Computed values

formula; symmetry; case; observed; method; remark; result
orthorhombic In2GaAs3; Cmc21, #36; (100)-oriented surface, 4.1 Å thick; -; HSE06; -; calculated band gap 2.54 eV
tetragonal Hf4NbC2N3; I4mm, #107; -; -; PET-OMAD-S (machine-learned potential); -; "elastic constant C44 124.2 GPa; Poisson's ratio (Hill average) 0.238; longitudinal speed of sound in a polycrystal 6.114 km/s; transverse speed of sound in a polycrystal 3.583 km/s; elastic Debye temperature 524.0 K"
monoclinic TiSn3S2Se6; Cm, #8; two-dimensional crystal, layer count 1; -; HSE06+D3; -; calculated smallest direct gap 1.416 eV
monoclinic TaPtSi; P21/m, #11; -; -; MACE-MPA-0 (machine-learned potential); -; volume 15.7 Å³/atom
LaPd7; Fm-3m; Y substituting for La, 1 in 4; -; LDA; -; density of states within about 0.4 eV of the Fermi level 1.111 states/eV per atom
monoclinic TiSnS4; P21/c, #14; (001)-oriented surface, 12.2 Å thick; -; OFR2; -; electron affinity 5.15 eV
trigonal ordered In0.75Al0.25As; P3m1, #156; (11-20)-oriented surface, 8.4 Å thick; -; r2SCAN+rVV10; -; ionization energy 5.45 eV
CaMg14Zr; P-6m2; neutral Zr-on-Mg antisite (next to 10 Mg and 2 Zr), 32-atom cell, from the pure elements; -; GGA-PBEsol; -; formation energy 0.48 eV
T2-Ta5B2Si; -; -; -; HSE06; -; density of states within about 0.4 eV of the Fermi level 0.248 states/eV per atom
VHf2Se2S4; C2/m; -; -; rVV10; -; formation energy -1.27 eV/atom
hexagonal SrMgAl4; P6/mmm, #191; (10-10)-oriented surface, 12.0 Å thick; -; HSE06; doubtful; density of states within about 0.2 eV of the Fermi level 0.307 states/eV per atom
BaPt2GeBi; P21/m; (100) surface, 9.5 Å film; -; HISS; doubtful: it includes the strain energy of another functional's geometry; surface energy 0.66 J/m2
CoPd3; P4/mmm; (110) surface, 5.7 Å film; -; HSE06; -; calculated band gap 0.00 eV
monoclinic Au3Ag7; C2/m, #12; -; -; EAM (force field); -; bulk modulus 117 GPa
monoclinic ordered Sc0.25In0.375Ga0.375N; Cm, #8; neutral scandium vacancy (site 2 of 2), simulation box of 32 atoms; -; GGA-PBEsol; doubtful: the cell, or its vacuum, may be too small for this result; "calculated widest gap near the Fermi level 0.547 eV; calculated gap between filled and empty levels 0.077 eV"
orthorhombic UAu2Al2; Cmme, #67; -; -; SevenNet-0 (machine-learned potential); not the ground state; bulk modulus 111 GPa
monoclinic ordered Ga0.5Al0.5As; Pm, #6; neutral gallium vacancy (site 3 of 3), simulation box of 48 atoms; -; HSE06; -; "calculated widest gap near the Fermi level 1.695 eV; calculated gap between filled and empty levels 0.000 eV"
Ba5Mg4Ga; -; (110)-cut slab, approx. thickness: 9 Å, orientation: {110} (parent cubic basis), substitution: Ge for outermost Ga; -; HSE06; -; density of states within about 0.2 eV of the Fermi level 0.813 states/eV per atom
monoclinic LiAuP2; C2/m, #12; -; -; PET-OMat-S (machine-learned potential); -; lowest optical phonon at the zone centre (negative if imaginary) 111.0 cm⁻¹
tetragonal ordered Hf0.5Ti0.5TaGe; I4mm, #107; (100)-oriented surface, 3.8 Å thick; -; mBEEF; -; calculated band gap 0.00 eV
Na2NiSe2; Cmc21; -; -; GGA-PBEsol; -; bulk modulus 38 GPa
orthorhombic CaCu2O3; Pmmn, #59; -; -; TASK; -; density of states within about 0.4 eV of the Fermi level 0.273 states/eV per atom
tetragonal Rb4HfTe4; I-42m, #121; sulfur-for-tellurium substitution, 1-in-16 replacement; -; r²SCAN; -; "calculated widest gap near the Fermi level 2.711 eV; calculated gap between filled and empty levels 2.711 eV"
monoclinic Bi2InS4Cl; C2/m, #12; (010)-oriented surface, 5.8 Å thick; -; r²SCAN; -; "mean distance to the nearest neighbour 2.574 Å; distance between the film's outermost nuclei 4.390 Å; shortest distance between two atoms 2.319 Å"
NiAs-type NbS; -; -; -; r2SCAN+SOC; -; density of states within about 0.4 eV of the Fermi level 0.607 states/eV per atom
monoclinic Hf2Zr2N3; Cm, #8; sulfur-for-nitrogen substitution (site 3 of 6), 1-in-18 replacement; -; HSE06; -; density of states within about 0.4 eV of the Fermi level 0.356 states/eV per atom
trigonal TaWMo2N4; P-3m1, #164; manganese-for-molybdenum substitution, 1-in-8 replacement; -; HSE06; -; substitution energy 0.21 eV
CeCoGe3; I4mm; (100) surface, 4.3 Å film; -; HSE06; -; density of states within about 0.2 eV of the Fermi level 0.610 states/eV per atom
La4Zn4Al3In; Pm; -; -; r²SCAN; -; "mean distance from Al to its 4 nearest neighbours 2.757 Å; mean distance from In to its 4 nearest neighbours 2.824 Å"
orthorhombic FeAl2; Fddd, #70; manganese-for-iron substitution, 1-in-16 replacement; -; GGA-PBEsol; doubtful: the cell isn't fully relaxed; "net spin moment of the cell 0.778 μB; largest spin moment on one atom 0.687 μB"
rhombohedral NbCo3NiAg; R3m, #160; -; -; AM05; -; "density of states within about 0.4 eV of the Fermi level 1.140 states/eV per atom; spin polarisation near the Fermi level -38.64 %; largest spin moment on one atom 0.772 μB"
monoclinic TiO2; C2/c, #15; -; TiO2 (phase not stated): formation enthalpy -912 kJ/mol (rhombic form); r²SCAN; doubtful: it includes the strain energy of another functional's geometry; formation energy -3.22 eV/atom